Relaxed structures from a DFT study of these cases:
- bulk polar (Pca21) Hf0.5Zr0.5O2; ordered alloy, stress-free
- bulk rutile RuO2; stress-free
- a shorted capacitor of polar (Pca21) Hf0.5Zr0.5O2 (001) between O-ended RuO2(100) electrodes; 8 cation planes thick, ordered alloy, rutile RuO2 strained to fit the film, abrupt single-domain model

They can include metastable forms, forms that only their symmetry keeps from distorting, and reference structures, such as a clean host or a free molecule. Many lattices were held, and may come from another functional. Learned potentials proposed many of the starting structures, and made any amorphous part.

A periodic stack of film and electrode (24 Hf, 3 N, 153 O, 30 Ru and 24 Zr atoms), relaxed in r2SCAN+rVV10 with its third lattice vector free:
234
Lattice="5.2453 0 0 0.0046 15.1053 0 1.4977 -6.6038 32.2404" pbc="T T T"
O 3.585 1.137 0.752
O 0.923 1.45 0.792
O 0.891 6.465 0.806
O 4.114 8.711 0.932
O 4.031 11.249 0.852
O 1.43 11.331 0.886
O 1.478 13.928 0.919
O 4.011 3.697 1.029
O 1.367 3.948 1.177
O 3.591 6.206 1.166
O 4.161 13.766 1.195
O 1.455 8.813 1.306
Zr 2.829 10.129 2.222
Hf 0.227 12.438 2.231
Zr 2.655 0.049 2.294
Hf 5.264 2.572 2.34
Hf 5.185 7.509 2.396
Zr 2.628 4.956 2.496
O 4.355 1.024 3.258
O 1.695 1.514 3.273
O 1.607 6.467 3.328
O 4.418 11.138 3.347
O 1.783 11.469 3.333
O 4.261 6.095 3.532
O 3.51 8.714 3.581
O 0.846 13.855 3.584
O 3.627 3.595 3.68
O 0.952 3.867 3.724
O 3.419 13.865 3.722
O 0.809 8.756 3.797
Hf 4.887 -0.148 4.881
Zr 2.292 7.596 4.909
Zr 2.303 12.644 4.942
Zr 2.286 2.542 4.973
Hf 4.923 4.912 5.028
Hf 4.92 9.948 4.972
O 3.206 0.922 5.782
O 0.568 1.476 5.806
O 3.216 11 5.807
O 0.6 11.535 5.845
O 3.204 5.962 5.874
O 0.62 6.47 5.915
O 1.232 -1.13 6.194
O 3.898 8.59 6.221
O 3.891 13.629 6.216
O 3.881 3.562 6.271
O 1.257 3.861 6.286
O 1.262 8.904 6.265
Zr 2.573 -0.096 7.461
Hf 5.22 2.539 7.487
Zr 2.571 4.951 7.512
Hf 5.211 7.582 7.501
Zr 2.577 9.974 7.469
Hf 5.209 12.622 7.47
O 4.314 0.939 8.317
O 1.683 11.595 8.324
O 1.677 1.528 8.355
O 4.285 6.004 8.424
O 1.66 6.548 8.388
O 4.302 11.031 8.371
O 3.612 -1.438 8.745
O 0.978 -1.133 8.755
O 3.603 3.599 8.831
O 0.949 3.892 8.844
O 3.601 8.634 8.795
O 0.97 8.931 8.799
Hf 4.908 -0.103 9.995
Zr 2.283 7.569 10.047
Hf 4.884 9.931 10.019
Zr 2.296 12.621 10
Zr 2.254 2.595 10.056
Hf 4.872 4.915 10.077
O 3.178 0.921 10.782
O 0.536 6.544 10.891
O 3.213 11.02 10.93
O 0.552 11.542 10.854
O 0.572 1.475 10.97
O 3.176 5.948 10.955
O 3.876 -1.436 11.248
O 1.217 -1.171 11.288
O 1.234 8.915 11.331
O 3.873 3.56 11.406
O 1.235 3.917 11.422
O 3.873 8.619 11.366
Hf 5.133 -2.522 12.497
Zr 2.515 -0.042 12.455
Hf 5.254 2.602 12.644
Hf 5.202 7.562 12.576
Zr 2.542 9.946 12.562
Zr 2.628 4.922 12.679
O 1.616 11.592 13.313
O 4.274 0.964 13.377
O 1.708 1.56 13.448
O 1.698 6.604 13.404
O 4.381 5.932 13.484
O 4.184 11.103 13.6
O 3.533 -1.419 13.705
O 0.918 -1.177 13.818
O 3.575 8.62 13.925
O 0.914 8.968 13.87
O 3.685 3.528 13.99
O 1.043 3.947 14.026
Zr 2.242 -2.498 14.995
Hf 4.8 -0.176 14.962
Zr 2.183 7.63 15.141
Zr 2.236 2.573 15.243
Hf 4.733 9.88 15.2
Hf 4.827 4.85 15.267
O 3.166 5.968 15.806
O 5.917 1.284 15.856
O 0.852 11.315 15.941
O 3.632 -1.347 16.171
O 3.396 1.106 16.23
O 5.97 6.286 16.278
O 0.871 8.794 16.334
O 3.447 11.251 16.283
O 1.005 -1.286 16.353
O 3.567 8.666 16.531
O 3.658 3.643 16.567
O 0.989 3.663 16.622
Hf 4.896 -2.529 17.434
Hf 4.891 2.104 17.415
Zr 2.236 5.191 17.544
Zr 2.056 10.153 17.496
Zr 2.298 -0.279 17.714
Hf 5.193 7.603 17.849
O 1.292 1.344 18.439
O 3.704 6.185 18.396
O 5.507 10.925 18.385
N 3.404 -1.713 18.665
O 1.645 8.485 18.651
O 3.91 0.89 18.835
O 6.013 -1.549 18.955
O 0.919 5.931 18.951
N 3.297 3.408 19.204
N 4.486 3.552 19.201
O 2.647 10.943 19.258
O 4.277 8.494 19.384
Ru 4.314 -0.845 20.031
Ru 0.974 -3.349 20.133
Ru 2.49 1.807 20.1
Ru 6.036 4.118 20.153
Ru 4.43 6.685 20.272
Ru 2.677 9.193 20.254
O 4.612 -2.576 20.937
O 2.703 -0.071 20.878
O 1.08 10.013 21.014
O 6.211 2.425 21.103
O 4.527 4.972 21.13
O 2.822 7.418 21.06
O 5.362 -0.092 21.505
O 1.901 4.901 21.547
O 1.95 -2.573 21.56
O 3.596 2.363 21.619
O 3.7 10 21.627
O 5.432 7.477 21.66
Ru 3.571 -3.297 22.42
Ru 1.756 -0.798 22.417
Ru 5.182 1.618 22.507
Ru 3.454 4.122 22.491
Ru 1.754 6.668 22.478
Ru 5.307 9.259 22.475
O 5.172 -4.053 23.307
O 3.39 -1.527 23.284
O 1.586 0.931 23.341
O 1.668 8.47 23.32
O 5.036 3.391 23.376
O 3.33 5.901 23.351
O 2.557 -4.06 23.891
O 6.013 -1.539 23.915
O 2.421 3.407 23.946
O 5.953 5.917 23.92
O 4.28 8.465 23.904
O 4.2 0.921 23.979
Ru 2.701 9.249 24.749
Ru 6.199 -3.309 24.765
Ru 4.389 -0.841 24.816
Ru 2.578 1.647 24.839
Ru 6.066 4.152 24.811
Ru 4.354 6.683 24.767
O 6.356 -5.08 25.585
O 2.769 7.455 25.616
O 4.578 -2.604 25.66
O 2.765 -0.129 25.692
O 6.203 2.383 25.693
O 4.466 4.923 25.667
O 5.402 7.502 26.144
O 3.736 -5.097 26.186
O 1.823 4.914 26.25
O 1.959 -2.633 26.284
O 5.393 -0.145 26.328
O 3.581 2.386 26.308
Ru 5.373 9.289 27.008
Ru 3.589 -3.369 27.135
Ru 3.425 4.177 27.132
Ru 1.693 6.716 27.054
Ru 1.78 -0.887 27.191
Ru 5.196 1.636 27.187
O 3.236 5.968 27.927
O 1.68 8.474 27.901
O 5.208 -4.095 28.014
O 1.574 0.892 28.048
O 5.036 3.438 28.015
O 3.412 -1.632 28.079
O 4.356 8.512 28.37
O 2.553 -4.229 28.537
O 5.82 6.044 28.524
O 2.364 3.459 28.592
O 6.056 -1.667 28.68
O 4.174 0.896 28.653
Ru 6.021 4.31 29.417
Ru 4.185 6.862 29.353
Ru 2.783 9.056 29.378
Ru 6.292 -3.473 29.491
Ru 4.446 -0.871 29.5
Ru 2.554 1.694 29.461
O 6.51 -5.309 30.331
O 4.347 5.122 30.262
O 6.16 2.53 30.361
O 2.569 7.436 30.44
O 2.899 -0.062 30.5
O 3.905 -5.265 30.625
O 4.863 -2.565 30.654
O 2.224 -2.878 30.947
O 1.688 4.966 30.868
O 5.484 -0.078 30.955
O 5.17 7.492 30.97
O 3.39 2.513 31.063
Zr 3.912 -3.9 32.067
Hf 6.502 -1.5 32.074
Hf 1.739 3.287 32.125
Hf 6.601 8.479 32.077
Zr 4.005 0.856 32.166
Zr 4.325 6.057 32.16

A periodic stack of film and electrode (24 Hf, 3 N, 153 O, 30 Ru and 24 Zr atoms), relaxed in r2SCAN+rVV10 with its third lattice vector free:
234
Lattice="5.2453 0 0 0.0046 15.1053 0 -1.189 3.2091 32.2332" pbc="T T T"
Hf 5.172 14.964 0.023
O 0.897 6.477 0.613
O 3.493 0.938 0.74
O 0.674 11.505 0.831
O 0.904 1.434 0.853
O 3.566 6.067 0.884
O 4.273 8.746 0.892
O 3.296 11.107 0.873
O 1.376 3.923 1.058
O 4.02 13.62 1.087
O 4.061 3.522 1.195
O 1.654 8.781 1.211
O 1.348 13.929 1.287
Hf 0.169 7.594 2.253
Zr 2.751 15.007 2.433
Hf 0.174 2.535 2.474
Zr 2.779 4.935 2.477
Zr 2.736 9.977 2.469
Hf 0.07 12.625 2.506
O 4.535 5.945 3.24
O 1.852 6.556 3.201
O 4.518 0.91 3.262
O 1.904 1.544 3.268
O 4.447 11.01 3.324
O 1.794 11.601 3.286
O 3.795 8.563 3.608
O 3.819 3.559 3.727
O 1.186 3.905 3.697
O 1.12 8.92 3.678
O 3.764 13.653 3.701
O 1.132 13.973 3.773
Zr 2.434 7.584 4.929
Zr 2.461 2.555 5.015
Hf -0.178 4.924 4.966
Hf 5.062 9.922 4.964
Zr 2.414 12.608 5.001
Hf 5.056 14.978 5.012
O 3.317 5.897 5.714
O 3.308 10.928 5.742
O 3.321 0.873 5.778
O 0.693 1.524 5.779
O 0.709 6.55 5.77
O 0.688 11.577 5.809
O 4.027 8.562 6.205
O 1.39 8.932 6.229
O 4.038 3.55 6.268
O 1.389 3.902 6.253
O 4.025 13.606 6.273
O 1.383 13.976 6.298
Hf 0.14 2.557 7.524
Zr 2.758 4.919 7.503
Hf 0.138 7.597 7.489
Zr 2.748 9.959 7.497
Hf 0.15 12.635 7.536
Zr 2.769 14.977 7.545
O 4.508 0.902 8.332
O 1.885 1.56 8.278
O 4.499 5.939 8.292
O 1.876 6.59 8.261
O 4.513 10.969 8.27
O 1.88 11.638 8.308
O 3.81 8.594 8.74
O 3.807 3.557 8.805
O 1.171 3.917 8.789
O 1.171 8.952 8.766
O 3.828 13.627 8.831
O 1.18 14 8.844
Hf -0.196 4.888 10.034
Zr 2.449 7.582 10.02
Hf -0.172 9.961 10.01
Zr 2.442 2.533 10.061
Zr 2.428 12.661 10.086
Hf -0.194 14.976 10.096
O 3.327 10.954 10.743
O 0.678 1.548 10.822
O 3.336 5.922 10.846
O 0.679 6.549 10.798
O 0.714 11.594 10.889
O 3.321 15.975 10.862
O 4.032 8.599 11.236
O 1.38 3.905 11.316
O 1.375 8.928 11.288
O 4.023 3.556 11.36
O 4.027 13.614 11.393
O 1.387 14.014 11.397
Hf 0.09 7.577 12.518
Zr 2.716 10.012 12.483
Hf 0.141 2.54 12.597
Zr 2.728 4.88 12.58
Hf 0.195 12.691 12.649
Zr 2.813 14.985 12.694
O 1.9 1.596 13.34
O 1.82 6.576 13.254
O 4.481 11.019 13.337
O 1.9 11.641 13.383
O 4.571 15.986 13.416
O 4.374 6.046 13.55
O 3.77 8.644 13.687
O 1.15 8.915 13.814
O 3.797 3.556 13.912
O 1.133 3.945 13.856
O 3.898 13.589 13.959
O 1.249 14.03 13.963
Zr 2.475 7.569 14.973
Hf -0.215 9.953 14.981
Zr 2.396 2.525 15.176
Hf -0.305 4.831 15.186
Zr 2.461 12.649 15.247
Hf -0.201 14.908 15.283
O 3.327 15.959 15.787
O 1.051 6.304 15.898
O 0.898 11.378 15.86
O 3.895 8.696 16.127
O 3.584 11.135 16.191
O 0.853 16.42 16.201
O 1.095 3.789 16.318
O 3.657 6.214 16.25
O 1.267 8.783 16.333
O 3.774 3.626 16.495
O 3.888 13.662 16.543
O 1.245 13.79 16.496
Hf -0.105 7.557 17.398
Zr 2.272 5.128 17.475
Hf -0.092 12.239 17.531
Zr 2.569 9.789 17.67
Zr 2.509 15.105 17.708
Hf 0.171 2.578 17.82
O 0.459 5.901 18.349
O 3.911 16.329 18.366
O 1.603 11.334 18.452
O 1.866 3.493 18.637
O 3.654 8.359 18.576
O 4.196 10.907 18.805
O 0.989 8.522 18.919
O -0.008 13.64 18.855
O 1.122 16.12 18.963
O 2.842 5.949 19.234
O 2.678 13.689 19.166
O 4.487 3.534 19.344
Ru 1.169 6.735 20.104
Ru -0.624 9.278 20.083
Ru 2.809 11.867 20.067
Ru 2.879 4.198 20.224
Ru 1.095 14.368 20.167
Ru -0.589 16.835 20.236
O -0.431 7.518 20.927
O 2.995 10.052 20.872
O 3.052 2.444 21.044
O 1.27 4.993 20.996
O 1.293 12.628 21.003
O -0.479 15.092 21.033
O 2.148 7.516 21.519
O 0.389 10.075 21.472
O 3.89 12.561 21.499
O 3.89 4.978 21.62
O 2.147 15.093 21.589
O 0.413 2.474 21.665
Ru 3.75 6.777 22.397
Ru 1.981 9.296 22.358
Ru 0.235 11.815 22.396
Ru 0.253 4.255 22.48
Ru 3.743 14.317 22.452
Ru 2.027 16.841 22.505
O 3.59 8.551 23.226
O 1.854 11.062 23.238
O 1.88 3.531 23.34
O 0.103 6.039 23.29
O 0.11 13.583 23.306
O 3.635 16.082 23.363
O 0.97 8.535 23.849
O -0.777 11.033 23.837
O 2.742 6.039 23.912
O 2.723 13.572 23.882
O -0.751 3.525 23.972
O 1.003 16.135 23.965
Ru -0.652 9.265 24.708
Ru 2.876 11.783 24.702
Ru 2.877 4.27 24.819
Ru 1.111 6.766 24.753
Ru 1.15 14.348 24.767
Ru -0.606 16.862 24.83
O -0.507 7.513 25.615
O 2.989 9.999 25.578
O 1.313 12.568 25.559
O 1.254 5.003 25.669
O -0.445 15.089 25.662
O 3.015 17.595 25.689
O 0.397 10.041 26.11
O 3.918 12.567 26.107
O 2.102 7.507 26.219
O 3.889 4.991 26.283
O 2.174 15.049 26.266
O 0.405 17.593 26.311
Ru 0.299 11.845 26.948
Ru 3.718 6.78 27.103
Ru 1.924 9.277 27.053
Ru 3.796 14.279 27.093
Ru 0.272 4.262 27.171
Ru 2.013 16.826 27.172
O 3.474 8.517 27.95
O 1.761 11.024 27.904
O 1.881 3.505 28.031
O 0.071 6.073 28.003
O 0.176 13.52 27.989
O 3.609 16.028 28.013
O -0.862 11.033 28.185
O 2.631 6.068 28.529
O 2.818 13.435 28.537
O -0.76 3.453 28.61
O 0.863 8.655 28.567
O 0.967 16.002 28.598
Ru 1.083 6.898 29.414
Ru -0.806 9.506 29.373
Ru 2.988 11.598 29.38
Ru 1.269 14.208 29.404
Ru -0.626 16.776 29.431
Ru 2.998 4.389 29.605
O 1.204 5.028 30.29
O -0.435 7.858 30.412
O 2.807 9.954 30.503
O -0.265 14.909 30.533
O 3.054 17.69 30.455
N -0.052 10.913 30.611
N -0.741 11.925 30.627
N 3.897 5.214 30.733
O 1.896 12.576 30.751
O 2.434 15.076 30.764
O 2.162 7.323 31.045
O 0.278 17.448 31.057
Hf 3.547 13.676 31.78
Zr 1.03 15.78 32.113
Zr 1.354 5.74 32.198
Hf 3.817 8.111 32.167
Zr 1.494 10.83 32.173
